We ran r2SCAN+U on CoNbF6 (P-1) and found that its average volume per atom is 13.8 Å^3/atom. When orthorhombic CoCrP (Pnma, No. 62) is calculated with r2SCAN meta-GGA, the average volume per atom is 11.5 Å^3/atom. When trigonal Mn2Co2ZnS5 (P3m1, No. 156) is calculated with r2SCAN+rVV10, the average volume per atom is 19.4 Å^3/atom. When tetragonal AlRh2Sc (P4/mmm, No. 123) is calculated with r2SCAN meta-GGA, the average volume per atom is 14.8 Å^3/atom. We ran r2SCAN meta-GGA on tetragonal Al3MnLa (I-4m2, No. 119) and found that its average volume per atom is 21.1 Å^3/atom. When cubic GaV6P (Pm-3, No. 200) is calculated with GGA-PBE, the average volume per atom is 13.0 Å^3/atom. When Rb3(SO4)F (P-43m) is calculated with r2SCAN meta-GGA, the average volume per atom is 19.9 Å^3/atom. We ran GGA-PBE on U2Ir2SnGe3 (Immm) and found that its average volume per atom is 20.1 Å^3/atom.